Calculated properties

1. zinc-blende Si$_{0.5}$Ge$_{0.5}$, iridium-on-silicon substitution (IrSi), an ordered alloy, charge 0, spin 1/2, about C3v symmetry, nucleus: Ge with 1 Ir at 2.39 Å and 3 Si at 2.39 Å, 2.39 Å from the atom with the most spin: hybrid DFT (HSE06) (remark: rough, as it's sensitive to the k-mesh; the isotropic part lacks core polarization) smallest-magnitude principal value of the ⁷³Ge hyperfine tensor -25.2 MHz, intermediate-magnitude principal value of the ⁷³Ge hyperfine tensor -25.2 MHz, largest-magnitude principal value of the ⁷³Ge hyperfine tensor -49.6 MHz
2. Ge, arsenic–vacancy pair (AsGe–VGe), at the measured lattice, charge -2, spin 1/2, about Cs symmetry, nucleus: Ge with 4 Ge at 2.45 to 2.49 Å, 4.32 Å from the atom with the most spin, mean of 2 alike: hybrid DFT (HSE06) (remark: probably depends on the cell's size; sensitive to the k-mesh; the isotropic part lacks core polarization) smallest-magnitude principal value of the ⁷³Ge hyperfine tensor -7.07 MHz, intermediate-magnitude principal value of the ⁷³Ge hyperfine tensor -7.37 MHz, largest-magnitude principal value of the ⁷³Ge hyperfine tensor -13.7 MHz